At the r2SCAN+rVV10 level, C₄H₁₀BN₃ in P2₁/c shows an E_form of -0.1 eV/atom.

At the r2SCAN meta-GGA level, niobium ruthenium aluminum silicide (Nb₂Ru₅AlSi₂) in P4/mbm shows an E_form of -0.6 eV/atom.

According to r2SCAN meta-GGA, lanthanum iron tin sulfide (La₆FeSn₂S₁₄) in P3 has an E_form of -1.8 eV/atom.

At the r2SCAN meta-GGA level, Rb3PaU2O9 in P-3m1 shows an E_form of -3.2 eV/atom.

According to r2SCAN+U, BFO in R3̄ has an E_form of -1.5 eV/atom.

At the r2SCAN+U level, copper indium vanadium oxide (CuInVO₅) in P2₁/c shows an E_form of -1.9 eV/atom.

According to r2SCAN+rVV10, Ge₂BrF₄ in C2 has an E_form of -2.0 eV/atom.

At the r2SCAN meta-GGA level, Y5Co2In2 in P-1 shows an E_form of -0.3 eV/atom.